Calculated properties

ZrSi2O6 [C2/c] by r2SCAN meta-GGA -> magnetic moment 0.00 μB per atom